Within DFT-r2SCAN, V6Cr5Co [Immm] is found to have a main component V_zz of the EFG tensor at Co of 0.75 ×10²¹ V/m², a Co quadrupolar asymmetry parameter η_Q of 0.14, a magnitude of e²qQ/h at the Co site of 7.58 MHz and a highest Co NQR frequency of 1.62 MHz.